Calculated properties

Formula	Space group	Case	Functional	Remark	Electron work function [eV]
Ca5Zn4Ge	-	(110)-oriented slab, about 10 Å thick (on the ordered crystal's own axes)	DFT-PBEsol	-	3.14
(0 0 1)-oriented CrCo2 surface	Cmcm	9.8 Å film	DFT-r2SCAN	doubtful	4.60
Ti5Ge	Cmmm	(100) surface, 7.8 Å film	DFT (LDA)	-	4.10
V4AgS8	I-4m2	(001) surface, 9.6 Å film	r2SCAN+D3(BJ)	-	5.83
(10-11)-oriented Ag6Cu surface	R-3	14.2 Å film	DFT-HSE06	-	4.02
(1 1 0)-oriented IrIn3 surface	Pnma	13.9 Å film	vdW-DF-C09	-	4.18
Ag3Ga2	-	(0001)-oriented slab, about 11 Å thick, with Al for the outermost Ga	DFT-PBEsol	doubtful: the cells may differ in a second way, such as a distortion that only some of them made, so their differences needn't come from the stated change	4.48
(0 1 0)-oriented Mg2Ag3In surface	Cmmm	20.8 Å film	DFT-r2SCAN	-	4.30